Calculated properties

Compound & Space group & Functional & Result \\
\hline
HfCoSi$_{2}$ & Immm & DFT (r2SCAN) & plasma frequency 2.51 eV; v$_{F}$,rms 2.73 ×10⁵ m/s; resistivity–mean free path product (ρλ) 23.3 ×10⁻¹⁶ Ω m²; smallest intraband plasma frequency 1.95 eV; Drude plasma energy (maximum over directions) 3.33 eV; ρλ product along the best axis 14.2 ×10⁻¹⁶ Ω m² \\
Hf2NiRh & P21/m & DFT (r2SCAN) & plasma frequency 3.81 eV; v$_{F}$,rms 3.94 ×10⁵ m/s; resistivity–mean free path product (ρλ) 14.1 ×10⁻¹⁶ Ω m²; smallest intraband plasma frequency 3.34 eV; Drude plasma energy (maximum over directions) 4.07 eV; ρλ product along the best axis 12.3 ×10⁻¹⁶ Ω m² \\
Rb$_{4}$KCe$_{3}$Se$_{8}$ & R$\bar{3}$m & r2SCAN+rVV10 & plasma frequency 0.08 eV; v$_{F}$,rms 0.07 ×10⁵ m/s; resistivity–mean free path product (ρλ) 669 ×10⁻¹⁶ Ω m²; smallest intraband plasma frequency 0.01 eV; Drude plasma energy (maximum over directions) 0.09 eV; ρλ product along the best axis 454 ×10⁻¹⁶ Ω m² \\
Ca2Pt4AuGa3 & P-4m2 & DFT (r2SCAN) & plasma frequency 4.41 eV; v$_{F}$,rms 6.41 ×10⁵ m/s; resistivity–mean free path product (ρλ) 16.7 ×10⁻¹⁶ Ω m²; smallest intraband plasma frequency 4.23 eV; Drude plasma energy (maximum over directions) 4.75 eV; ρλ product along the best axis 14.6 ×10⁻¹⁶ Ω m² \\
FeNi$_{2}$ZnN & P4/mmm & DFT (r2SCAN) & plasma frequency 3.06 eV; v$_{F}$,rms 3.33 ×10⁵ m/s; resistivity–mean free path product (ρλ) 18.5 ×10⁻¹⁶ Ω m²; smallest intraband plasma frequency 2.71 eV; Drude plasma energy (maximum over directions) 3.22 eV; ρλ product along the best axis 17.0 ×10⁻¹⁶ Ω m² \\
Hf$_{3}$ZrPd$_{12}$ & P4/mmm & DFT (r2SCAN) & plasma frequency 2.43 eV; v$_{F}$,rms 4.51 ×10⁵ m/s; resistivity–mean free path product (ρλ) 52.1 ×10⁻¹⁶ Ω m²; smallest intraband plasma frequency 2.17 eV; Drude plasma energy (maximum over directions) 2.55 eV; ρλ product along the best axis 45.8 ×10⁻¹⁶ Ω m² \\
AgAu$_{7}$In$_{2}$Bi$_{2}$ & C2/m & DFT (r2SCAN) & plasma frequency 5.36 eV; v$_{F}$,rms 7.84 ×10⁵ m/s; resistivity–mean free path product (ρλ) 14.6 ×10⁻¹⁶ Ω m²; smallest intraband plasma frequency 4.00 eV; Drude plasma energy (maximum over directions) 5.93 eV; ρλ product along the best axis 12.0 ×10⁻¹⁶ Ω m² \\
La$_{2}$YIn & P4/mmm & DFT (r2SCAN) & plasma frequency 3.15 eV; v$_{F}$,rms 3.50 ×10⁵ m/s; resistivity–mean free path product (ρλ) 18.2 ×10⁻¹⁶ Ω m²; smallest intraband plasma frequency 2.98 eV; Drude plasma energy (maximum over directions) 3.23 eV; ρλ product along the best axis 18.0 ×10⁻¹⁶ Ω m² \\
Hf6MoIr5 & Cmmm & DFT (r2SCAN) & plasma frequency 4.96 eV; v$_{F}$,rms 5.65 ×10⁵ m/s; resistivity–mean free path product (ρλ) 11.7 ×10⁻¹⁶ Ω m²; smallest intraband plasma frequency 4.63 eV; Drude plasma energy (maximum over directions) 5.55 eV; ρλ product along the best axis 9.58 ×10⁻¹⁶ Ω m² \\
Nb5Ga13 & Cmmm & DFT (r2SCAN) & plasma frequency 2.80 eV; v$_{F}$,rms 4.05 ×10⁵ m/s; resistivity–mean free path product (ρλ) 28.7 ×10⁻¹⁶ Ω m²; smallest intraband plasma frequency 2.05 eV; Drude plasma energy (maximum over directions) 3.38 eV; ρλ product along the best axis 21.4 ×10⁻¹⁶ Ω m² \\
V$_{8}$Cr$_{2}$Mn & C2/m & DFT (r2SCAN) & plasma frequency 4.86 eV; v$_{F}$,rms 3.65 ×10⁵ m/s; resistivity–mean free path product (ρλ) 8.79 ×10⁻¹⁶ Ω m²; smallest intraband plasma frequency 4.51 eV; Drude plasma energy (maximum over directions) 5.07 eV; ρλ product along the best axis 8.07 ×10⁻¹⁶ Ω m² \\
Hf$_{3}$Pd$_{4}$ & R$\bar{3}$ & DFT (r2SCAN) & plasma frequency 2.94 eV; v$_{F}$,rms 3.22 ×10⁵ m/s; resistivity–mean free path product (ρλ) 19.6 ×10⁻¹⁶ Ω m²; smallest intraband plasma frequency 2.63 eV; Drude plasma energy (maximum over directions) 3.47 eV; ρλ product along the best axis 14.5 ×10⁻¹⁶ Ω m² \\
Ti$_{4}$NbIr$_{3}$ & Pmmm & DFT (r2SCAN) & plasma frequency 3.76 eV; v$_{F}$,rms 3.76 ×10⁵ m/s; resistivity–mean free path product (ρλ) 14.0 ×10⁻¹⁶ Ω m²; smallest intraband plasma frequency 2.70 eV; Drude plasma energy (maximum over directions) 5.05 eV; ρλ product along the best axis 7.66 ×10⁻¹⁶ Ω m² \\
Ru$_{3}$CuGa$_{4}$ & Pmmm & DFT (r2SCAN) & plasma frequency 4.31 eV; v$_{F}$,rms 6.58 ×10⁵ m/s; resistivity–mean free path product (ρλ) 18.6 ×10⁻¹⁶ Ω m²; smallest intraband plasma frequency 3.50 eV; Drude plasma energy (maximum over directions) 4.90 eV; ρλ product along the best axis 14.8 ×10⁻¹⁶ Ω m² \\
BaPtIn$_{3}$ & I4mm & DFT (r2SCAN) & plasma frequency 4.81 eV; v$_{F}$,rms 7.02 ×10⁵ m/s; resistivity–mean free path product (ρλ) 15.9 ×10⁻¹⁶ Ω m²; smallest intraband plasma frequency 4.20 eV; Drude plasma energy (maximum over directions) 5.09 eV; ρλ product along the best axis 13.7 ×10⁻¹⁶ Ω m² \\
ScMgB & R$\bar{3}$m & DFT (r2SCAN) & plasma frequency 4.72 eV; v$_{F}$,rms 4.65 ×10⁵ m/s; resistivity–mean free path product (ρλ) 11.3 ×10⁻¹⁶ Ω m²; smallest intraband plasma frequency 2.80 eV; Drude plasma energy (maximum over directions) 5.44 eV; ρλ product along the best axis 8.76 ×10⁻¹⁶ Ω m² \\
YAu2In3 & Pmc21 & DFT (r2SCAN) & plasma frequency 3.52 eV; v$_{F}$,rms 5.23 ×10⁵ m/s; resistivity–mean free path product (ρλ) 23.3 ×10⁻¹⁶ Ω m²; smallest intraband plasma frequency 2.78 eV; Drude plasma energy (maximum over directions) 3.87 eV; ρλ product along the best axis 19.8 ×10⁻¹⁶ Ω m² \\
RuIr & Pmma & DFT (r2SCAN) & plasma frequency 8.12 eV; v$_{F}$,rms 6.41 ×10⁵ m/s; resistivity–mean free path product (ρλ) 5.11 ×10⁻¹⁶ Ω m²; smallest intraband plasma frequency 7.87 eV; Drude plasma energy (maximum over directions) 8.39 eV; ρλ product along the best axis 4.74 ×10⁻¹⁶ Ω m² \\
Ta6MoFe & I4/mmm & DFT (r2SCAN) & plasma frequency 5.02 eV; v$_{F}$,rms 4.84 ×10⁵ m/s; resistivity–mean free path product (ρλ) 10.2 ×10⁻¹⁶ Ω m²; smallest intraband plasma frequency 3.73 eV; Drude plasma energy (maximum over directions) 5.56 eV; ρλ product along the best axis 8.36 ×10⁻¹⁶ Ω m² \\
Pt$_{9}$Zn$_{2}$In & P4/mmm & DFT (r2SCAN) & plasma frequency 5.31 eV; v$_{F}$,rms 4.56 ×10⁵ m/s; resistivity–mean free path product (ρλ) 9.02 ×10⁻¹⁶ Ω m²; smallest intraband plasma frequency 4.67 eV; Drude plasma energy (maximum over directions) 5.61 eV; ρλ product along the best axis 8.11 ×10⁻¹⁶ Ω m² \\
Ca$_{3}$Au$_{3}$Al & C2/m & DFT (r2SCAN) & plasma frequency 3.42 eV; v$_{F}$,rms 4.46 ×10⁵ m/s; resistivity–mean free path product (ρλ) 20.6 ×10⁻¹⁶ Ω m²; smallest intraband plasma frequency 2.35 eV; Drude plasma energy (maximum over directions) 4.12 eV; ρλ product along the best axis 14.1 ×10⁻¹⁶ Ω m² \\
La$_{3}$NiSn$_{7}$ & Amm2 & DFT (r2SCAN) & plasma frequency 3.06 eV; v$_{F}$,rms 4.87 ×10⁵ m/s; resistivity–mean free path product (ρλ) 28.9 ×10⁻¹⁶ Ω m²; smallest intraband plasma frequency 2.10 eV; Drude plasma energy (maximum over directions) 3.72 eV; ρλ product along the best axis 20.9 ×10⁻¹⁶ Ω m² \\
Sr$_{2}$Pd$_{4}$Ga$_{3}$Sn & P$\bar{4}$m2 & DFT (r2SCAN) & plasma frequency 4.61 eV; v$_{F}$,rms 6.25 ×10⁵ m/s; resistivity–mean free path product (ρλ) 15.1 ×10⁻¹⁶ Ω m²; smallest intraband plasma frequency 3.30 eV; Drude plasma energy (maximum over directions) 5.14 eV; ρλ product along the best axis 12.2 ×10⁻¹⁶ Ω m² \\
Sc$_{2}$TiRh$_{3}$ & P4/mmm & DFT (r2SCAN) & plasma frequency 4.40 eV; v$_{F}$,rms 4.15 ×10⁵ m/s; resistivity–mean free path product (ρλ) 11.4 ×10⁻¹⁶ Ω m²; smallest intraband plasma frequency 3.72 eV; Drude plasma energy (maximum over directions) 5.52 eV; ρλ product along the best axis 7.94 ×10⁻¹⁶ Ω m² \\
CeAsOSe$_{2}$ & P2$_{1}$/m & DFT (r2SCAN) & plasma frequency 2.15 eV; v$_{F}$,rms 2.24 ×10⁵ m/s; resistivity–mean free path product (ρλ) 55.6 ×10⁻¹⁶ Ω m²; smallest intraband plasma frequency 0.19 eV; Drude plasma energy (maximum over directions) 3.20 eV; ρλ product along the best axis 33.1 ×10⁻¹⁶ Ω m² \\
Tl$_{2}$GeAs$_{2}$Te$_{6}$ & P$\bar{3}$ & r2SCAN+rVV10 & plasma frequency 0.41 eV; v$_{F}$,rms 1.86 ×10⁵ m/s; resistivity–mean free path product (ρλ) 621 ×10⁻¹⁶ Ω m²; smallest intraband plasma frequency 0.39 eV; Drude plasma energy (maximum over directions) 0.42 eV; ρλ product along the best axis 581 ×10⁻¹⁶ Ω m² \\
La$_{2}$SbP & R$\bar{3}$m & r2SCAN+rVV10 & plasma frequency 1.12 eV; v$_{F}$,rms 4.30 ×10⁵ m/s; resistivity–mean free path product (ρλ) 176 ×10⁻¹⁶ Ω m²; smallest intraband plasma frequency 1.02 eV; Drude plasma energy (maximum over directions) 1.16 eV; ρλ product along the best axis 165 ×10⁻¹⁶ Ω m² \\
Ti$_{2}$NbIn$_{2}$ & C2/m & DFT (r2SCAN) & plasma frequency 2.66 eV; v$_{F}$,rms 2.74 ×10⁵ m/s; resistivity–mean free path product (ρλ) 21.7 ×10⁻¹⁶ Ω m²; smallest intraband plasma frequency 2.17 eV; Drude plasma energy (maximum over directions) 3.18 eV; ρλ product along the best axis 15.4 ×10⁻¹⁶ Ω m² \\
Y$_{6}$Mg$_{23}$Pt & Fm$\bar{3}$m & DFT (r2SCAN) & plasma frequency 2.29 eV; v$_{F}$,rms 2.42 ×10⁵ m/s; resistivity–mean free path product (ρλ) 25.2 ×10⁻¹⁶ Ω m² \\
Ba$_{4}$Au$_{2}$Bi$_{5}$ & P2/m & r2SCAN+rVV10 & plasma frequency 2.74 eV; v$_{F}$,rms 5.46 ×10⁵ m/s; resistivity–mean free path product (ρλ) 39.6 ×10⁻¹⁶ Ω m²; smallest intraband plasma frequency 2.00 eV; Drude plasma energy (maximum over directions) 3.71 eV; ρλ product along the best axis 25.2 ×10⁻¹⁶ Ω m² \\
MoCr2Ir5 & Fmm2 & DFT (r2SCAN) & plasma frequency 3.40 eV; v$_{F}$,rms 3.48 ×10⁵ m/s; resistivity–mean free path product (ρλ) 16.1 ×10⁻¹⁶ Ω m²; smallest intraband plasma frequency 3.18 eV; Drude plasma energy (maximum over directions) 3.65 eV; ρλ product along the best axis 14.1 ×10⁻¹⁶ Ω m² \\
Ti$_{2}$NbRh$_{5}$ & Pbam & DFT (r2SCAN) & plasma frequency 2.83 eV; v$_{F}$,rms 3.48 ×10⁵ m/s; resistivity–mean free path product (ρλ) 22.9 ×10⁻¹⁶ Ω m²; smallest intraband plasma frequency 2.55 eV; Drude plasma energy (maximum over directions) 3.15 eV; ρλ product along the best axis 18.8 ×10⁻¹⁶ Ω m² \\